First-principles data

## clean Pt(111) surface, H2 adsorbed on a full inhibitor layer of (dimethylamino)trimethylsilane (bound by SiMe3(NMe2) → SiC5H14N* + ½ H2; 1.8 per nm²), 1.67 nm² supercell
r²SCAN+rVV10 results
Δμ_z of the cell on adsorption, with z along the outward normal and positive meaning positive end outward: -0.01 e Å
ΔΦ: 0.01 eV
zero-point correction to the adsorption energy, ΔE_ZPE: 0.08 eV
harmonic entropy change of adsorption, ΔS_ads(250 °C, 1 bar): -88 J/(mol K)

## EtCOOH adsorbed on amorphous HfO2 with 6.7 OH per nm², adsorbed as the whole molecule, 0.84 per square nanometre
RPBE-D3//r²SCAN+rVV10 results
remark: not checked against measurements; one small patch, and a learned potential made the glass
binding energy to the surface (negative if bound): -1.16 eV

## gaseous YH3⁻, doublet, anion of: yttrium trihydride
ωB97X-D3(BJ) results
Y–H interatomic distance (central atom to ligand): 2.049 angstrom
H–Y–H angle: 109 deg

## diamond cubic Si (Fd-3m), interstitial F next to interstitial O, charge -1, atom: O with 2 Si at 1.65 Å, part of the defect
r²SCAN ΔSCF results
remark: such values missed their lab check; one k-point can split like atoms by about 0.3 eV
O 1s XPS chemical shift vs. interstitial O (q = 0): -0.57 eV
initial-state contribution to the O 1s core-level shift relative to interstitial O in charge state 0: -0.46 eV
final-state screening term in ΔE_B(O 1s) relative to O_i(q = 0): -0.11 eV

## Al2O3, recoiling O atom, corundum structure, bonded to 4 Al, 190-atom cell at 0 K, kicked about 3° off [11-20], 24° from pointing at a bonded neighbour, on a line that passes 0.2 Å from the O atom 4.8 Å ahead
r²SCAN molecular dynamics results
remark: not checked against measurements
stored defect energy after relaxation (42.8 eV PKA): 11.68 eV

## Y-doped wurtzite GaN with Y on 8.33% of cation sites, (0001) film, +3% biaxial strain, one Ga44Y4N48 SQS
r²SCAN+rVV10 results
remark: not checked against measurements
unit-cell edge length a: 3.329 angstrom
lattice constant c: 5.111 angstrom

## film of SiO2 on (110) Si0.75Ge0.25 fully strained to Si, Si dangling bond (backed by two Si and one Ge) (charge -1; 0.6 Å into the Si0.75Ge0.25 from the interface; nearest its centre are Si at 0.0 Å, Si at 2.3 Å and Si at 2.3 Å) in a stack
PBEsol on HSE06 geometries results
remark: atoms' shifts narrowly missed their lab check; one small model of the interface
defect-induced initial-state Si 2p CLS of a single atom at 3.5 Å from the centre of the defect: -0.43 eV
defect-induced initial-state O 1s CLS of a single atom at 3.5 Å from the centre of the defect: -0.34 eV
defect-induced O 1s core-level binding energy shift (initial-state approximation, mean of 2 atoms at 3.6 Å from the defect centre): -0.40 eV
defect-induced initial-state Si 2p CLS of a single atom at 3.7 Å from the centre of the defect: -0.33 eV
defect-induced Si 2p core-level binding energy shift (initial-state approximation, mean of 2 atoms at 3.8 Å from the defect centre): -0.32 eV
defect-induced initial-state Si 2p CLS of a single atom at 3.9 Å from the centre of the defect: -0.35 eV

## amorphous indium-zinc oxide (1:1 In:Zn), In atom (bonded to 5 O at 2.00 to 2.30 Å), defect-free quenched configuration #1
LAK on r²SCAN geometries results
remark: such values missed their lab check, which had only other elements; a learned potential made the glass
C_Q (e²qQ/h) of ¹¹⁵In: -290 MHz

## ruthenium aluminide (Pm-3m), Mo_Ru
PBEsol results
remark: not checked against measurements
E_f − E_f,min for Mo sites, Ru-rich limit bounded by zero native defect formation energy: 2.79 eV
E_f − E_f,min for Mo sites, Al-rich limit bounded by zero native defect formation energy: 0.52 eV
formation energy above that of the most favorable Mo site, for chemical potentials at the middle of their allowed range: 1.66 eV

## 4H-SiC(000-1), otherwise H-terminated, reaction PH2* → PH* + H* (decomposition of an adsorbed fragment; the group's H moves to a surface C atom that is two bonds from its site) at two neighbouring top atoms (C-PH2 and bare C), 0.98 nm² surface cell
transition-state theory on rev-vdW-DF2//r²SCAN+rVV10 results
remark: r2SCAN+rVV10 missed its lab check on barriers
base-10 logarithm of the barrier-crossing rate constant in s⁻¹ at 1100 °C: 11.5
base-10 logarithm of the barrier-crossing rate constant in s⁻¹ at 1350 °C: 11.7
base-10 logarithm of the barrier-crossing rate constant in s⁻¹ at 1600 °C: 11.9

## dipolar dissociation (DD) channel e⁻ + IF4 → F⁻ + [IF3]⁺ + e⁻ (gas phase)
r²SCAN-D4//ωB97X-D3(BJ) results
remark: not checked against measurements
thermodynamic threshold (T = 0 K): 9.80 eV

## clean Cu(111) surface, reaction [C5H7O2]* + AlMe2(OiPr) → Me* + [C5H7O2]AlMe(OiPr)* (AlMe2(OiPr) = isopropoxodimethylaluminium) at a full inhibitor layer of acetylacetone (enol) (bound by Hacac → C5H7O2* + ½ H2; 2.7 per nm²), 1.48 nm² supercell
optB88-vdW//r²SCAN+rVV10 results
remark: not checked against measurements; a product has no bond to the surface, and might desorb
reaction energy before product desorption, relative to the separated reactants: -2.41 eV

## non-crystalline In–Ga–Zn oxide with [In]:[Ga]:[Zn] = 1:1:2, Zn atom (bonded to 5 O; 3.55 Å from the defect) at an O vacancy (charge 0; the missing O was bonded to 2 Ga and 1 Zn; nearest metals Ga at 1.6 Å, Ga at 1.6 Å, Zn at 2.4 Å, Zn at 3.2 Å and Zn at 3.6 Å)
HSE06 on r²SCAN geometries results
remark: such values missed their lab check; a learned potential made the glass
⁶⁷Zn C_Q: 23.7 MHz

## C49 TiSi2 (Cmcm), (001) top surface, current along [100], single crystal with fully diffuse surfaces
r²SCAN + a Boltzmann size-effect model results
remark: not checked against measurements; its bulk resistivity comes from a calculation that missed its lab check
electrical resistivity at T = 295 K for a square cross-section interconnect line with 5 nm width: 41.7 micro-ohm cm
electrical resistivity at T = 295 K for a square cross-section interconnect line with 10 nm width: 27.9 micro-ohm cm
electrical resistivity at T = 295 K for a square cross-section interconnect line with 20 nm width: 20.7 micro-ohm cm

## gallium nitride, Co_i, charge +1, spin 1, about C3v symmetry, nucleus: Ga with 4 N at 1.86 to 2.06 Å and 1 Co at 2.26 Å, 2.26 Å from the atom with the most spin, mean of 3 alike
HSE06 results
remark: the isotropic part lacks core polarization
isotropic hyperfine parameter a(⁶⁹Ga): -26.4 MHz
anisotropic part (A∥ − a_iso)/2 of the ⁶⁹Ga hyperfine interaction: 1.11 MHz

## low-density a-InGaZnO4 (ρ = 4.75 g/cm³), Ga atom (bonded to 4 O; 3.38 Å from the defect) at interstitial H (charge -1; as a hydroxyl; nearest metals Zn at 2.5 Å, In at 2.9 Å, Ga at 3.3 Å, Ga at 3.4 Å and Zn at 3.6 Å)
HSE06 on r²SCAN geometries results
remark: such values missed their lab check; a learned potential made the glass; it may ionize in a larger cell; metals trap two of the electrons, and in HSE06 such forms are almost never as stable as charge +1
nuclear quadrupole coupling constant C_Q of ⁷¹Ga: 12.1 MHz